r2SCAN+SOC predicts that a substitutional Zn impurity at the Ge site in L12 Ni<sub>3</sub>Ge (1-in-8 replacement) has a density of states within about 0.4 eV of the Fermi level of 0.769 states/eV per atom. optPBE-vdW gives In<sub>4</sub>Mg<sub>7</sub>Ca<sub>3</sub> in #2 a density of states within about 0.4 eV of the Fermi level of 0.486 states/eV per atom. DFT (r2SCAN) predicts that a sheet of Ti2CF2 has a density of states within about 0.4 eV of the Fermi level of 0.327 states/eV per atom. hybrid DFT (HSE06) predicts that a substitutional Zn impurity at the Ag site (site 1 of 3) in Ag<sub>9</sub>Mg<sub>2</sub>Sr in #12 (1-in-27 replacement) has a density of states within about 0.4 eV of the Fermi level of 0.285 states/eV per atom. r2SCAN+SOC gives TaSi2 in P3212 a density of states within about 0.4 eV of the Fermi level of 0.282 states/eV per atom. DFT (r2SCAN) gives a substitutional Cd impurity at the Mg site (next to 12 Mg) in MnYMg<sub>14</sub> in #187 (1-in-42 replacement) a density of states within about 0.4 eV of the Fermi level of 0.477 states/eV per atom, a spin polarisation near the Fermi level of -11.47 %, a net spin moment of the cell of 14.46 μB and a largest spin moment on one atom of 4.181 μB. TM predicts that Ti<sub>4</sub>N in #65 has a density of states within about 0.4 eV of the Fermi level of 0.842 states/eV per atom. MS1 gives TaNb3S8 in Immm a density of states within about 0.4 eV of the Fermi level of 0.515 states/eV per atom. DFT-PBEsol gives a neutral Si vacancy in Sc<sub>4</sub>SiSe<sub>3</sub> in #139 (supercell size: 32 atoms) a density of states within about 0.4 eV of the Fermi level of 0.485 states/eV per atom. DFT (LDA) gives neutral antisite Re on the Nb sublattice (site 2 of 2) in ReWNb<sub>2</sub>Se<sub>8</sub> in #25 (supercell size: 24 atoms) a density of states within about 0.4 eV of the Fermi level of 0.368 states/eV per atom, a net spin moment of the cell of 0.012 μB and a largest spin moment on one atom of 0.001 μB. HSE03 gives a substitutional As impurity at the Se site (site 6 of 6) in Hf<sub>4</sub>SSe<sub>6</sub>Te in #156 (1-in-24 replacement) a density of states within about 0.4 eV of the Fermi level of 0.106 states/eV per atom. rVV10 predicts that Pt5S2Se3Te5 in P3m1 has a density of states within about 0.4 eV of the Fermi level of 0.347 states/eV per atom.